Crystal  Symmetry  System  Functional  Remark  Result
bare bixbyite Y2O3(111)  -  ligand transfer O* + CCl4 → O-CCl3* + Cl*, which hands Cl to a top Y atom (originally bonded to 5 O), 1.94 nm² cell  r²SCAN+rVV10  -  change in zero-point energy from the adsorbed state to the transition state -0.02 eV; ΔZPE of the transition state relative to the separated reactants 0.00 eV; ΔZPE_ads (before reaction) 0.02 eV
cubic BN (F-43m) with C on 1.56% of the B sites (1.3×10²¹ cm⁻³)  -  periodic array of neutral dopants, at the undoped r2SCAN lattice, site symmetry 3m, no spin-orbit coupling  HSE06 on r²SCAN geometries  not checked against measurements  calculated mean in-gap impurity-band position ⟨EIB⟩ − E_VBM (majority spin) 3.52 eV; calculated energy of the in-gap impurity band bottom in the majority-spin channel with respect to the valence band edge 3.33 eV; calculated in-gap impurity band (IB) upper edge for majority spin (VBM = 0) 3.65 eV; fractional occupation of the majority-spin impurity band in the band gap 100 %; dopant (C) contribution to the spin-majority defect band in the gap 45 %; total projected weight on C's neighbors of the in-gap impurity states in the majority spin channel 32 %
product complex in the Ta(CH3O)4(HCHO) + H2O abstraction channel of the gas-phase Ta(CH3O)5 + OH reaction  -  doublet state  r²SCAN-D4//ωB97X-D3(BJ)  not checked against measurements  relative enthalpy at 298 K (vs. separated reactants) -162.8 kJ/mol
amorphous In-Ga-Zn oxide (In:Ga:Zn = 1:3:6)  -  O atom (neighbours Ga at 1.81 Å (which has 4 O), Zn at 1.90 Å (4 O), Zn at 1.97 Å (4 O); 2.46 Å from the defect) at an O vacancy (charge 0; the missing O was bonded to 2 Ga and 2 Zn; nearest metals Ga at 1.5 Å, Zn at 1.6 Å, Zn at 2.3 Å, Ga at 2.7 Å and Ga at 3.5 Å)  LAK on r²SCAN geometries  such values missed their lab check; a learned potential made the glass  ¹⁷O quadrupole coupling constant (C_Q) 4.55 MHz; EFG asymmetry parameter η 0.74
Pca2₁ HfO2 with 6.25% Y on cation sites, compensated by vacancies on 1.56% of O sites  -  on a (111) polar-phase template at -3% epitaxial strain, in its own energetically favored orientation, one Hf30Y2O63 quasirandom configuration  GGA-PBEsol  not checked against measurements  shortest edge length of the pseudo-cubic unit cell 5.006 Å; bpc (apc ≤ bpc ≤ cpc) 5.041 Å; maximum pseudocubic lattice parameter 5.172 Å
hexagonal La2O3  -  defect pair of Ge substituting for La and Ge substituting for La, charge -1, spin 1/2, about C1 symmetry, nucleus: O with 1 Ge at 1.82 Å and 3 La at 2.55 to 2.63 Å, 1.82 Å from the atom with the most spin  HSE  this charge is never the stable one  p contribution to the site's PAW-sphere spin magnetisation 0.074 electrons
CH2* → CH* + H* on θ-CuAl2(101) (Al/Cu-terminated)  -  -  rev-vdW-DF2  not checked against measurements  reaction energy with each species adsorbed separately 0.31 eV
cleavage of the Si–Cl bond in Si(SiH3)3–Cl (a cluster model of halogen-etched silicon) by HF in aqueous solution  -  with 3 extra explicit water molecules and 1 M etchant, via an associative route  ωB97M-V/C-PCM//B3LYP-D4  this method missed its lab check; the change with temperature is unreliable; a lower path may exist  log10(k_Eyring/s⁻¹) per bond at 80 °C with 1 mol/L etchant 6.5
the reaction SiHCl3* → SiHCl2* + Cl* on Si-terminated MnP-type RhSi(011) (axes b < a < c) precovered with 10.1 F per nm²  -  1.58 nm² cell  harmonic transition-state theory on r²SCAN+rVV10//rev-vdW-DF2  the same calculation in rev-vdW-DF2 missed its lab check on clean surfaces' barriers; the layer has a lower arrangement that the search missed; the surface itself rearranges; counts from the reactant's rearranged layer; the top may be too high, as its layer is in a higher form than the reactant's; may include a further rebuilding of the surface  log10 of the reactive sticking probability at 300 °C, assuming no blocking by the layer -17.4
loss of one H atom from adsorbed CH3OH to the Ru(0001) surface, leaving CH2OH* and H*, at an oxygen precoverage of 5.9 atoms per nm²  -  1.02 nm² surface supercell  harmonic transition-state theory on RPBE//rev-vdW-DF2  the barrier may be too high, as the path starts above the reactants' lowest state; any barrier to entering the layer is left out  log10 of the reactive sticking probability at 300 °C, assuming no blocking by the layer -11.7
2H-MoTe2 (P63/mmc) with a substitutional As_Te density of 2.6×10²⁰ cm⁻³ (1% of the Te sublattice)  -  layered bulk, neutral dopants in a periodic supercell, undoped r2SCAN+rVV10 lattice parameters, without SOC  TASK on r²SCAN+rVV10 geometries  not checked against measurements  energy of the conduction valley at K relative to the band edge in the undoped host 0.026 eV; variation with doping of Ec,K − E_CBM -0.012 eV; depth of the K valence valley below the VBM, undoped host 0.038 eV; doping-induced change in the energy separation between the valence band maximum and the valence valley at K 0.046 eV
monoclinic ZrO2  -  vanadium substituting for Zr, M_tot = 0 μ_B at q = +1, M_tot = 1 μ_B at q = 0  HISS  such values missed their lab check  Franck–Condon shift dFC in charge state +1, from the geometry of charge state 0 1.17 eV; Huang–Rhys factor for lattice relaxation after the charge-state change 0 → +1, evaluated in charge state +1 25; effective harmonic phonon energy of the q = +1 potential energy curve in the +1/0 configuration coordinate diagram 42 meV; Franck–Condon shift dFC in charge state 0, from the geometry of charge state +1 1.38 eV; Huang–Rhys factor for lattice relaxation after the charge-state change +1 → 0, evaluated in charge state 0 36; effective harmonic phonon energy of the q = 0 potential energy curve in the +1/0 configuration coordinate diagram 34 meV
gaseous MgCl(OtBu)  -  name: (tert-butoxo)chloromagnesium  binary-encounter-Bethe (BEB) theory on G0W0 levels//ωB97X-D3(BJ)  not checked against measurements  total electron-impact ionization cross section at 70 eV 19.6 Å²; total electron-impact ionization cross section at 100 eV 18.9 Å²; total electron-impact ionization cross section at 200 eV 14.8 Å²; total electron-impact ionization cross section at 500 eV 8.61 Å²; total electron-impact ionization cross section at 1000 eV 5.20 Å²
4H-SiC  P6_3mc  defect pair of S substituting for C and O substituting for C, 4H polytype, charge state 0, at the C site with 4 Si neighbors at 1.89 Å and the C site with 4 Si neighbors at 1.88–1.90 Å  r²SCAN  -  Bader charge of one Si atom 3.6 Å from the defect center 2.02 e; Bader charge of one C atom 3.8 Å from the defect center -2.72 e; Bader charge of one C atom 4.4 Å from the defect center -2.72 e; Bader charge of one C atom 4.7 Å from the defect center -2.78 e
model 2 of an amorphous SiO2 film on amorphous InGaZnO4  -  O atom (bonded to 2 Ga at 1.84 to 1.86 Å and 1 Zn at 2.06 Å; 2.6 Å from the defect's centre; 3.3 Å into the amorphous InGaZnO4 from the interface) at an O vacancy with 2 N in place of 2 O beside it (charge +5; spin moment 1 μB; 4.0 Å into the amorphous InGaZnO4 from the interface) in a stack  r²SCAN ΔSCF on HSE06 geometries  atoms' shifts narrowly missed their lab check; one small model of the interface; the mean of any spin-split line; includes a wider rearrangement of the stack; an unsure alignment; atoms move off their sites; the defect has rebonded away from its first site  O 1s CLS vs. mean BE inside defect-free a-InGaZnO4 1.38 eV
outward O diffusion step at the IrAl(110) surface terminated by Al and Ir  -  least tightly bound of 3 adsorbed O per cell (5.9 per nm²), returning to its most stable surface site from its most stable site up to 2.15 Å below, with the others kept on the surface  r²SCAN+rVV10 on rescaled rev-vdW-DF2 geometries  not checked against measurements; metastable, as a structure with another adatom moved lies lower; the saddle leads to a state with another adatom moved  overall activation energy (no ZPE) 0.10 eV
SiO2(101) (α-cristobalite, 4.9 single silanols/nm²)  -  band of the O-H stretch of hydrogen-bonded OH bonded to Si (2 modes per cell) at the reacting site before the step Hf-O-H* + TiCl4 → Hf-O-TiCl3* + HCl (earlier: HfCl4 binds at O-H and loses Cl as HCl, then H2O replaces the grafted group's Cl with OH, releasing HCl (three times)), 1.6 nm² supercell  GGA-PBEsol  not checked against measurements  integrated IR absorption intensity per cell, polarised along the surface normal 540 km/mol
a-In–Ga–Zn–O with cation ratio In:Ga:Zn = 3:2:1  -  O atom (bonded to 2 Ga and 1 Zn at 1.86 to 1.99 Å), melt-quench model no. 8, without defects  LAK on r²SCAN geometries  such values missed their lab check; a learned potential made the glass  ¹⁷O quadrupole coupling constant (C_Q) 5.24 MHz
the aqueous cleavage of the Si-O bond of Si(CH3)2(OH)-OSiH3 (a cluster model of a low-k organosilicate) by water (helped by NH3)  -  3 further explicit waters, etchant at 1 mol/L, associative path  ωB97M-V/SMD//B3LYP-D4  this method missed its lab check; the change with temperature is unreliable  effective activation Gibbs energy at 80 °C (maximum rise above the lowest preceding minimum, reactants included) 95.8 kJ/mol; log10(k_Eyring/s⁻¹) per bond at 80 °C with 1 mol/L etchant -1.3
reaction BH3* + F* → BH2* + HF* on Mo(321) precovered with 10.8 F per nm²  -  1.11 nm² surface supercell  optB88-vdW//rev-vdW-DF2  the same calculation in rev-vdW-DF2 missed its lab check on clean surfaces' barriers; the layer rearranges into a higher form than its reference, and a lower one may exist  barrier height from the separately adsorbed reactants 1.36 eV
fivefold-coordinated site on GaF3(01-12)  -  ligand transfer F* + Hhfac → hfac* + HF, which hands hfac to a top Ga atom (originally bonded to 5 F), surface unit cell of 2.01 nm²  transition-state theory on r²SCAN+rVV10  this method missed its lab check on barriers; a lower path may exist  log10 of the surface reaction rate constant in s⁻¹ at 150 °C, from the adsorbed state -6.2; log10 of the surface reaction rate constant in s⁻¹ at 250 °C, from the adsorbed state -2.5; log10 of the surface reaction rate constant in s⁻¹ at 350 °C, from the adsorbed state 0.0
zinc-blende GaAs  F-43m  defect pair of Sn substituting for Ga and N substituting for As, charge 0, spin 1/2, about C3v symmetry, nucleus: Ga with 4 As at 2.45 to 2.47 Å, 5.95 Å from the atom with the most spin, mean of 3 alike  DD-PBE0 on HSE06 geometries  a mean over unlike nuclei or directions  atomic spin population (Voronoi partitioning) 0.006 electrons
Co  P63/mmc  under a constant hydrostatic pressure of 4 GPa, in shear on (0001) along [1-100], other stresses relaxed, stress and strain counted from the hydrostatic state  r²SCAN  -  true (Cauchy) shear stress when sheared by 1.4% 1.05 GPa; true (Cauchy) shear stress when sheared by 3.5% 2.36 GPa; true (Cauchy) shear stress when sheared by 5.2% 3.23 GPa; true (Cauchy) shear stress when sheared by 6.1% 3.59 GPa; true (Cauchy) shear stress when sheared by 7% 3.89 GPa; true (Cauchy) shear stress when sheared by 7.6% 4.05 GPa
W_Hf near the a-HfO2/a-SiO2 interface  -  site in the amorphous HfO2 film, 0.3 Å off interface 2, CN = 7 (O)  HSE  one site in one model; includes a wider rearrangement of the stack; not converged with the cell's size; this method missed its lab check  defect effective U parameter centered on charge state -1 0.15 eV; defect effective U parameter centered on charge state -2 0.14 eV; defect effective U parameter centered on charge state -3 1.15 eV